First-principles data

| formula | space group | case | functional | remark | result |
|---|---|---|---|---|---|
| amorphous In-Zn oxide (In:Zn = 1:1) | - | Zn atom (neighbours O at 1.95, 1.97, 1.97 and 2.21 Å; H at 1.83 Å; nearest metal Zn at 2.83 Å; 1.83 Å from the defect) at interstitial H (charge 0; as H on metal; nearest metals Zn at 1.8 Å, Zn at 1.8 Å, In at 2.9 Å, In at 3.0 Å and Zn at 3.2 Å) | HSE06 on r²SCAN geometries | a learned potential made the glass; the structure isn't a minimum in HSE06; the isotropic part lacks core polarization; this form is never the stable one in HSE06 | isotropic part of the ⁶⁷Zn hyperfine interaction -45.6 MHz; smallest-magnitude principal value of the ⁶⁷Zn hyperfine tensor -31.2 MHz; intermediate-magnitude principal value of the ⁶⁷Zn hyperfine tensor -49.6 MHz; zinc-67 principal hyperfine parameter A of largest magnitude -56.1 MHz |
| the gas-phase dissociative ionization e⁻ + GaClI2 → GaI2⁺ + Cl + 2 e⁻ | - | - | B2GP-PLYP-D3(BJ)//ωB97X-D3(BJ) | not checked against measurements | thermochemical threshold Eth(0 K) 11.26 eV |
| Ir (iridium) | - | In substitutional | RPBE | the same calculation in PBEsol missed its lab check | defect relaxation volume 5.2 Å3; strain derivative of the formation energy under tensile biaxial strain in the (111) plane -160 meV/%; strain derivative of the defect formation energy under uniaxial tension along [100] -48 meV/% |
| gas-phase reaction Ir(allyl)(CO)2 → Ir(CO)2 + allyl | - | - | a collision-limit estimate on CCSD(T)//PBE0-D3(BJ) | not checked against measurements; spin-orbit coupling is treated only roughly; the program warned about an electronic state | log10(k∞,max/s⁻¹) at 200 °C -18.8; log10(k∞,max/s⁻¹) at 300 °C -12.2; log10(k∞,max/s⁻¹) at 400 °C -7.6 |
| Ru_i in amorphous Ta50N32O18 | - | geometry-optimized from the largest cavities, site average | PBEsol on r²SCAN geometries | the same calculation in r2SCAN missed its lab check; a learned potential made the glass; other atoms move most in some hops; the glass settled further at some sites; single hops understate the barrier to diffusion | minimum migration energy for one hop 1.56 eV; E_sol(TS) of the lowest-barrier hop, ref. bulk Ru 2.14 eV |
| HfO2:Ce (Pca2₁, Ce on 6.25% of cation sites) | - | (111) epitaxial film, biaxial strain of -1%, alloy modelled by one Hf30Ce2O64 SQS, spatially uniform switching by oxygen transit through the metal planes, via Pbcm | HSE06 on r²SCAN+rVV10 geometries | - | calculated Eg (at the transition state) 4.0 eV |
| tetragonal WSi2 (tungsten disilicide) | I4/mmm | Au interstitial defect | optB86b-vdW on r²SCAN geometries | not checked against measurements; may not be converged with the cell's size | heat of solution of Au from bulk gold 6.06 eV |
| the gas-phase ligand exchange SiH3N(CH3)2 + Al(CH3)3 → SiH2(CH3)(N(CH3)2) + AlH(CH3)2 | - | - | ωB97X-D3(BJ) | - | entropy change from separated reactants to the transition state on the singlet potential energy surface at 298 K and 1 bar -197.4 J/(mol K); zero-point vibrational energy contribution to the enthalpy of activation from separated reactants along the singlet path 14.5 kJ/mol |
| aqueous half-reaction [RuO2F3(H2O)]⁻ + 2 H⁺ + 2 e⁻ ⇌ [RuF3(OH)2(H2O)]⁻ | - | - | r²SCAN-D4/SMD//B3LYP-D4 with 12 explicit outer waters | the method's mean absolute error on like measurements is 0.30 V | standard reduction potential vs. SHE 0.98 V |
| gaseous SnCl2(OEt) | - | name: dichloro(ethoxo)tin | ωB97M-V//ωB97X-D3(BJ) | - | Sn 5s AO contribution to the excess-electron MO (optimized anion) 31 %; Cl 3p AO contribution to the excess-electron MO (optimized anion) 30 %; Sn 5p AO contribution to the excess-electron MO (optimized anion) 26 %; O 2p AO contribution to the excess-electron MO (optimized anion) 7 %; rms radius of the anion orbital holding the extra electron after geometry relaxation 2.2 Å |
| (0001) surface of α-Al2O3 with 5.1 HBr per nm² adsorbed on the clean surface | - | removal of one surface atom as AlBr3(g), 1.37 nm^2 surface supercell | r²SCAN+rVV10 | not checked against measurements; an upper bound | removal energy of the most easily removed site found, with surface species providing any ligands 6.59 eV |
| amorphous oxide of In and Ga in the atomic ratio 3:1 | - | In atom (bonded to 6 O; 3.93 Å from the defect) at an O vacancy (charge +2; the missing O was bonded to 1 In and 2 Ga; nearest metals Ga at 2.1 Å, In at 2.3 Å, Ga at 2.8 Å, In at 3.4 Å and Ga at 3.4 Å) | DFT (r2SCAN) | such values missed their lab check, which had only other elements; a learned potential made the glass; includes a lasting rearrangement of the glass | ¹¹⁵In C_Q -266 MHz; asymmetry parameter of the nuclear quadrupole interaction 0.26 |